DFT results

* Al1 Pt5 in #189, neutral hydrogen interstitial, 36-atom cell: HSE density of states N(E) averaged over approximately E_F ± 0.4 eV 0.645 states/eV per atom
* Co3 Ni5 in #10, neutral carbon interstitial, 32-atom cell: GGA-PBEsol density of states N(E) averaged over approximately E_F ± 0.4 eV 1.145 states/eV per atom, spin polarization near the Fermi level -62.78 %, net spin magnetization integrated over the cell 30.28 μ_B, maximum site-projected spin moment 1.717 μ_B